Calculated properties

Compound & Symmetry & Functional & Remark & Result \\
\hline
Ba2NdCu3O6 & P4/mmm & hybrid DFT (HSE06) & 4f levels left out & calculated least direct gap 2.80 eV \\
Ir2HfAl & P4/mmm & DFT (r2SCAN) & - & absorption of a small sphere in water (400 to 700 nm) 12 μm²/μm³; absorption of a small sphere in water (700 to 1350 nm) 9.0 μm²/μm³ \\
KSnAsTe3 & P2_1/m & r2SCAN+rVV10 & - & electrons per atom (filled shells, As 4s) 2.0; band centre from the valence band top (filled shells, As 4s) -10.94 eV; electrons per atom (filled shells, As 4p) 2.9; band centre from the valence band top (filled shells, As 4p) -4.63 eV; electrons per atom (filled shells, Te 5s) 1.8; band centre from the valence band top (filled shells, Te 5s) -11.31 eV \\
C6H4Cl3CsN2O3 & P2_1/m & r2SCAN+rVV10 shifted to the HSE06 gap & - & refractive index at 589 nm (along b) 1.62; refractive index at 589 nm (at 23° from a) 1.90; refractive index at 589 nm (at 36° from c) 1.91 \\